DFT results

Ga2In2TeSe2S (Cm, monoclinic); rVV10; E_form: -0.5 eV/atom
In2HgSeTe3 (P1, triclinic); optPBE-vdW; E_form: -0.3 eV/atom
CuRhHfSi2 (I-4m2, tetragonal); DFT-HSE06; E_form: -0.8 eV/atom
SnPb3Te4 (C2/m, monoclinic); GAM; E_form: -0.3 eV/atom